Computed values

| compound | symmetry | method | remark | result |
|---|---|---|---|---|
| HfWMo2Te8 | C2 | DFT (LDA) | - | density of states within about 0.4 eV of the Fermi level 0.558 states/eV per atom |
| Zr3PtGa5 | P-62m | PET-OMat-S (machine-learned potential) | without LO-TO splitting | highest zone-center phonon frequency 224 cm-1 |
| TiCu5 | Cmmm | AM05 | - | calculated band gap 0.0 eV |
| BaCa2Y | P4/mmm | DFT (PBEsol) | - | lowest optical phonon at the zone centre (negative if imaginary) 49.68 cm⁻¹ |